Calculated properties

Crystal	Symmetry	System	Method	Result
Ra2GeO4	I4/mmm	(001) surface, 6.7 Å film	HSE12s	theoretical energy gap 3.00 eV
Ba2LaTaO6	R-3	Sc-on-Ta substitution, substitution level 1/4	r2SCAN+rVV10	total magnetic moment per cell 2 μ_B; largest local magnetic moment (spin contribution) 0.279 μ_B
PtAg2Cu3	R3m	(11-20) facet, film 4.1 angstroms in thickness	GGA-PBEsol	work function Φ 4.66 eV
Tl2LiMnH6	P-3m1	-	r²SCAN	length of lattice vector a 5.471 angstrom; c 4.971 angstrom; mass density 6.142 g/cm3; average distance from each atom to its closest neighbor 1.906 angstrom; average distance d_avg from Tl to the 9 nearest atoms 2.787 angstrom